formula  case  theory  remark  Fermi-referenced W 4f7/2 XPS binding energy calibrated to a single measured peak [eV]  W 4f7/2 binding energy shift relative to the substrate peak [eV]
bare W(110) slab  surface W atom (bonded to H and 10 W, and to C of the adsorbate; 0.1 Å above the adsorbate-free surface's top heavy atom) beside intact adsorbed SiMe3(NHSiMe3), surface concentration Γ = 0.88 nm⁻²  RPBE ΔSCF on r2SCAN+rVV10 geometries  its lab check passed, but had no case like this; at best metastable, as a reacted form is lower  31.23  -0.16